| Crystal | Space group | Theory | Result |
|---|---|---|---|
| In4ZnIr | I4/mcm | r2SCAN meta-GGA | main component Vzz of the EFG tensor at Zn -10.5 ×10²¹ V/m²; EFG asymmetry parameter η at the Zn site 0.00; modulus of the zinc nuclear quadrupole coupling e²Qq/h 31.0 MHz; highest nuclear quadrupole resonance frequency of zinc 9.29 MHz; main component Vzz of the EFG tensor at In 10.8 ×10²¹ V/m²; EFG asymmetry parameter η at the In site 0.57 |
| KIr(PO4)2 | C2/m | r2SCAN meta-GGA | main component Vzz of the EFG tensor at K -2.14 ×10²¹ V/m²; EFG asymmetry parameter η at the K site 0.18; modulus of the potassium nuclear quadrupole coupling e²Qq/h 3.12 MHz; highest nuclear quadrupole resonance frequency of potassium 1.57 MHz; main component Vzz of the EFG tensor at P -5.49 ×10²¹ V/m²; EFG asymmetry parameter η at the P site 0.12 |
| ThNBr | P4/nmm | r2SCAN+rVV10 | main component Vzz of the EFG tensor at Th 33.4 ×10²¹ V/m²; EFG asymmetry parameter η at the Th site 0.00; modulus of the thorium nuclear quadrupole coupling e²Qq/h 2514 MHz; highest nuclear quadrupole resonance frequency of thorium 754 MHz; main component Vzz of the EFG tensor at N 0.59 ×10²¹ V/m²; EFG asymmetry parameter η at the N site 0.00 |
| BaPtAs | P-6m2 | r2SCAN+rVV10 | main component Vzz of the EFG tensor at Ba -9.35 ×10²¹ V/m²; EFG asymmetry parameter η at the Ba site 0.00; modulus of the barium nuclear quadrupole coupling e²Qq/h 53.3 MHz; highest nuclear quadrupole resonance frequency of barium 26.7 MHz; main component Vzz of the EFG tensor at As -12.7 ×10²¹ V/m²; EFG asymmetry parameter η at the As site 0.00 |
| Sc4FeAg3 | P4/mmm | r2SCAN meta-GGA | main component Vzz of the EFG tensor at Fe 1.30 ×10²¹ V/m²; EFG asymmetry parameter η at the Fe site 0.00 |
| MgNa2F4 | Pbam | r2SCAN meta-GGA | main component Vzz of the EFG tensor at Na -0.80 ×10²¹ V/m²; EFG asymmetry parameter η at the Na site 0.68; modulus of the sodium nuclear quadrupole coupling e²Qq/h 2.00 MHz; highest nuclear quadrupole resonance frequency of sodium 1.08 MHz; main component Vzz of the EFG tensor at Mg -1.34 ×10²¹ V/m²; EFG asymmetry parameter η at the Mg site 0.96 |
| AgPdLa2As2O2 | P-4m2 | r2SCAN meta-GGA | main component Vzz of the EFG tensor at La 10.9 ×10²¹ V/m²; EFG asymmetry parameter η at the La site 0.00; modulus of the lanthanum nuclear quadrupole coupling e²Qq/h 54.4 MHz; highest nuclear quadrupole resonance frequency of lanthanum 11.7 MHz; main component Vzz of the EFG tensor at Ag 3.16 ×10²¹ V/m²; EFG asymmetry parameter η at the Ag site 0.00 |
| Zn5Au4La2 | Fmmm | r2SCAN meta-GGA | main component Vzz of the EFG tensor at La 14.4 ×10²¹ V/m²; EFG asymmetry parameter η at the La site 0.18; modulus of the lanthanum nuclear quadrupole coupling e²Qq/h 71.7 MHz; highest nuclear quadrupole resonance frequency of lanthanum 15.3 MHz |
| Sn4In4Mg | I4/mmm | r2SCAN meta-GGA | main component Vzz of the EFG tensor at Mg -0.39 ×10²¹ V/m²; EFG asymmetry parameter η at the Mg site 0.00; modulus of the magnesium nuclear quadrupole coupling e²Qq/h 1.87 MHz; highest nuclear quadrupole resonance frequency of magnesium 0.562 MHz; main component Vzz of the EFG tensor at In 2.47 ×10²¹ V/m²; EFG asymmetry parameter η at the In site 0.50 |
| PtOF2 | Pca21 | r2SCAN+rVV10 | main component Vzz of the EFG tensor at O -21.6 ×10²¹ V/m²; EFG asymmetry parameter η at the O site 0.21; modulus of the oxygen nuclear quadrupole coupling e²Qq/h 13.4 MHz; highest nuclear quadrupole resonance frequency of oxygen 3.98 MHz |
| PtCaF5 | C2/c | r2SCAN meta-GGA | main component Vzz of the EFG tensor at Ca -2.20 ×10²¹ V/m²; EFG asymmetry parameter η at the Ca site 0.63; modulus of the calcium nuclear quadrupole coupling e²Qq/h 2.17 MHz; highest nuclear quadrupole resonance frequency of calcium 0.445 MHz |
| PbFr2S3 | C2/m | r2SCAN+rVV10 | main component Vzz of the EFG tensor at Pb -30.7 ×10²¹ V/m²; EFG asymmetry parameter η at the Pb site 0.91 |
| Sn2Zn2Mg2Sr | R-3m | r2SCAN meta-GGA | main component Vzz of the EFG tensor at Sn -5.28 ×10²¹ V/m²; EFG asymmetry parameter η at the Sn site 0.00 |
| C3H19NNa2O12P2 | P-1 | r2SCAN+rVV10 | main component Vzz of the EFG tensor at N 2.77 ×10²¹ V/m²; EFG asymmetry parameter η at the N site 0.27; modulus of the nitrogen nuclear quadrupole coupling e²Qq/h 1.37 MHz; highest nuclear quadrupole resonance frequency of nitrogen 1.12 MHz |
| CrPtCuO6 | C2/c | r2SCAN+U | main component Vzz of the EFG tensor at Cu -14.9 ×10²¹ V/m²; EFG asymmetry parameter η at the Cu site 0.37; modulus of the copper nuclear quadrupole coupling e²Qq/h 79.2 MHz; highest nuclear quadrupole resonance frequency of copper 40.5 MHz; main component Vzz of the EFG tensor at Cr 3.41 ×10²¹ V/m²; EFG asymmetry parameter η at the Cr site 0.36 |
| PdSrBaSi3 | Fmmm | r2SCAN meta-GGA | main component Vzz of the EFG tensor at Ba -8.91 ×10²¹ V/m²; EFG asymmetry parameter η at the Ba site 0.08; modulus of the barium nuclear quadrupole coupling e²Qq/h 50.8 MHz; highest nuclear quadrupole resonance frequency of barium 25.4 MHz; main component Vzz of the EFG tensor at Sr -3.19 ×10²¹ V/m²; EFG asymmetry parameter η at the Sr site 0.02 |
| CdSeHBr | C2/m | r2SCAN+rVV10 | main component Vzz of the EFG tensor at Cd 11.6 ×10²¹ V/m²; EFG asymmetry parameter η at the Cd site 0.03; main component Vzz of the EFG tensor at H 1.68 ×10²¹ V/m²; EFG asymmetry parameter η at the H site 0.03; modulus of the hydrogen nuclear quadrupole coupling e²Qq/h 0.116 MHz; highest nuclear quadrupole resonance frequency of hydrogen 0.088 MHz |
| BiRuSb | P21/c | r2SCAN meta-GGA | main component Vzz of the EFG tensor at Ru 13.4 ×10²¹ V/m²; EFG asymmetry parameter η at the Ru site 0.69; modulus of the ruthenium nuclear quadrupole coupling e²Qq/h 149 MHz; highest nuclear quadrupole resonance frequency of ruthenium 41.6 MHz; main component Vzz of the EFG tensor at Bi -57.1 ×10²¹ V/m²; EFG asymmetry parameter η at the Bi site 0.81 |
| C12H11NO4 | P-1 | r2SCAN+rVV10 | main component Vzz of the EFG tensor at N -7.51 ×10²¹ V/m²; EFG asymmetry parameter η at the N site 0.11; modulus of the nitrogen nuclear quadrupole coupling e²Qq/h 3.71 MHz; highest nuclear quadrupole resonance frequency of nitrogen 2.89 MHz |
| C3H5KN4O3S | P21/c | r2SCAN+rVV10 | main component Vzz of the EFG tensor at K 1.92 ×10²¹ V/m²; EFG asymmetry parameter η at the K site 0.47; modulus of the potassium nuclear quadrupole coupling e²Qq/h 2.81 MHz; highest nuclear quadrupole resonance frequency of potassium 1.45 MHz; main component Vzz of the EFG tensor at S -1.03 ×10²¹ V/m²; EFG asymmetry parameter η at the S site 0.55 |
| Y2Zn2Al | Cmmm | r2SCAN meta-GGA | main component Vzz of the EFG tensor at Y -2.85 ×10²¹ V/m²; EFG asymmetry parameter η at the Y site 0.83; main component Vzz of the EFG tensor at Zn 5.92 ×10²¹ V/m²; EFG asymmetry parameter η at the Zn site 0.49; modulus of the zinc nuclear quadrupole coupling e²Qq/h 17.5 MHz; highest nuclear quadrupole resonance frequency of zinc 5.02 MHz |
| CuRhNiSr | R3m | r2SCAN meta-GGA | main component Vzz of the EFG tensor at Sr -8.99 ×10²¹ V/m²; EFG asymmetry parameter η at the Sr site 0.00; modulus of the strontium nuclear quadrupole coupling e²Qq/h 66.3 MHz; highest nuclear quadrupole resonance frequency of strontium 11.0 MHz; main component Vzz of the EFG tensor at Ni -6.76 ×10²¹ V/m²; EFG asymmetry parameter η at the Ni site 0.00 |
| Zn2P2S6 | P-1 | r2SCAN+rVV10 | main component Vzz of the EFG tensor at Zn 3.93 ×10²¹ V/m²; EFG asymmetry parameter η at the Zn site 0.83; modulus of the zinc nuclear quadrupole coupling e²Qq/h 11.6 MHz; highest nuclear quadrupole resonance frequency of zinc 3.15 MHz; main component Vzz of the EFG tensor at P 1.69 ×10²¹ V/m²; EFG asymmetry parameter η at the P site 0.41 |
| InTi5 | P-62m | r2SCAN meta-GGA | main component Vzz of the EFG tensor at In 0.87 ×10²¹ V/m²; EFG asymmetry parameter η at the In site 0.06; modulus of the indium nuclear quadrupole coupling e²Qq/h 16.3 MHz; highest nuclear quadrupole resonance frequency of indium 2.71 MHz |